{"formula": "4H-carborundum", "case": "vanadium substituting for silicon next to a silicon vacancy, 4H polytype, charge -1, spin 1, on the hexagonal site of Si and the quasi-cubic site of Si, about Cs symmetry, nucleus: Si with 4 C at 1.84 to 1.90 Å, 1.84 Å from the atom with the most spin", "xc": "DD-PBE0 on HSE06 geometries", "remark": "the isotropic part lacks core polarization", "²⁹Si isotropic hyperfine coupling constant [MHz]": 12.3, "²⁹Si anisotropic hyperfine parameter b (with A∥ = a + 2b) [MHz]": 0.13}
{"formula": "zinc-blende gallium monophosphide", "case": "silicon substituting for gallium next to silicon substituting for gallium, charge +1, spin 1/2, about C2v symmetry, nucleus: Si with 4 P at 2.28 to 2.31 Å, part of the defect and with the most spin, mean of 2 alike", "xc": "r²SCAN on HSE06 geometries", "remark": "the isotropic part lacks core polarization", "²⁹Si isotropic hyperfine coupling constant [MHz]": -328, "²⁹Si anisotropic hyperfine parameter b (with A∥ = a + 2b) [MHz]": -13.0}
{"formula": "diamond cubic Si", "sg": "Fd-3m", "case": "Te on Si's site next to Zn on Si's site, charge +1, spin 1/2, about Cs symmetry, nucleus: Si with 4 Si at 2.36 to 2.37 Å, 3.8 Å from the atom with the most spin, mean of 2 alike", "xc": "r²SCAN on HSE06 geometries", "remark": "probably depends on the cell's size; the isotropic part lacks core polarization", "²⁹Si isotropic hyperfine coupling constant [MHz]": -9.30, "²⁹Si anisotropic hyperfine parameter b (with A∥ = a + 2b) [MHz]": -3.71}
{"formula": "zinc-blende Si0.5Ge0.5", "case": "tin substituting for germanium next to a silicon vacancy, an ordered alloy, charge 0, spin 1, about C3v symmetry, nucleus: Si with 3 Ge at 2.39 to 2.44 Å and 1 Sn at 2.70 Å, 4.31 Å from the atom with the most spin, mean of 3 alike", "xc": "r²SCAN on HSE06 geometries", "remark": "the ground state is unsure; probably depends on the cell's size; the isotropic part lacks core polarization", "²⁹Si isotropic hyperfine coupling constant [MHz]": -27.2, "²⁹Si anisotropic hyperfine parameter b (with A∥ = a + 2b) [MHz]": -4.06}
{"formula": "α-quartz SiO2", "sg": "P3221", "case": "Mg on Si's site next to interstitial Li, charge +1, spin 1, about C2 symmetry, nucleus: Si with 4 O at 1.60 to 1.63 Å, 3.69 Å from the atom with the most spin, mean of 2 alike", "xc": "r²SCAN on HSE06 geometries", "remark": "the ground state is unsure; the isotropic part lacks core polarization", "²⁹Si isotropic hyperfine coupling constant [MHz]": 2.39, "²⁹Si anisotropic hyperfine parameter b (with A∥ = a + 2b) [MHz]": -0.20}
{"formula": "β-Si3N4", "sg": "P63/m", "case": "Si on N's site next to Ti on Si's site, charge 0, spin 1/2, on the N site with 3 Si at a mean 1.73 Å, about Cs symmetry, nucleus: Si with 3 N at 1.78 to 1.79 Å, 2.5 Å from the atom with the most spin", "xc": "r²SCAN on HSE06 geometries", "remark": "the isotropic part lacks core polarization", "²⁹Si isotropic hyperfine coupling constant [MHz]": 82.7, "²⁹Si anisotropic hyperfine parameter b (with A∥ = a + 2b) [MHz]": 2.28}
{"formula": "sinoite (disilicon dinitride oxide)", "case": "boron substituting for silicon next to an oxygen-on-nitrogen antisite, charge -1, spin 1/2, about C1 symmetry, nucleus: Si with 1 O at 1.65 Å and 3 N at 1.69 to 1.75 Å, 3.07 Å from the atom with the most spin", "xc": "r²SCAN on HSE06 geometries", "remark": "this charge is never the stable one; the isotropic part lacks core polarization", "²⁹Si isotropic hyperfine coupling constant [MHz]": -188, "²⁹Si anisotropic hyperfine parameter b (with A∥ = a + 2b) [MHz]": -6.50}
{"formula": "alpha-aluminum(III) oxide", "case": "carbon substituting for oxygen next to silicon substituting for aluminum, charge +2, spin 1/2, about C1 symmetry, nucleus: Si with 5 O at 1.78 to 1.92 Å and 1 C at 1.87 Å, part of the defect, 1.87 Å from the atom with the most spin", "xc": "r²SCAN on HSE06 geometries", "remark": "the isotropic part lacks core polarization", "²⁹Si isotropic hyperfine coupling constant [MHz]": 43.2, "²⁹Si anisotropic hyperfine parameter b (with A∥ = a + 2b) [MHz]": 0.90}